Simulation summary

Formula	Symmetry	System	Theory	γ_surf [J/m2]
hexagonal Mn2Ge	P63/mmc	(10-10) slab, 10.7 Å thick film	PBEsol	2.03